* trigonal ordered AlP0.5As0.5 (P3m1), +1.2% shear deformation between [0001] and [1-100]: r2SCAN mean distance to the nearest neighbour 2.400 Å, shortest distance from P to its first shell of neighbours 2.382 Å, longest distance from P to its first shell of neighbours 2.401 Å